Simulation summary

crystal	case	theory	shortest Cu–Se bond length, q = 0 [Å]	displacement of Cu from the lattice site in charge state 0 [Å]	shortest Cu–Se bond length, q = -1 [Å]	displacement of Cu from the lattice site in charge state -1 [Å]
α-germanium selenide	Cu incorporated on the Ge sublattice (Cu_Ge)	DFT-HSE06	2.33	0.86	2.33	0.96